First-principles data

1. (0001)-oriented rhombohedral Mg4PdZn2 surface (R-3m), slab thickness = 14.4 Å: HSE06 computed band gap 0.0 eV
2. (100)-oriented orthorhombic Ca2Pd2Ag surface (Immm), slab thickness = 8.9 Å: OFR2 computed band gap 0.0 eV